Computed values

With HISS, we obtain for N-decorated O vacancy near the interface of amorphous Al2O3 on amorphous InGaZnO4 (in the amorphous InGaZnO4, 2.5 Å away from interface 2) (remark: one site in one model; includes a wider rearrangement of the stack; an unsure charge correction; the same calculation in HSE06 missed its lab check) a (+3/+2) charge transition level above the VBM of amorphous InGaZnO4 of 1.80 eV.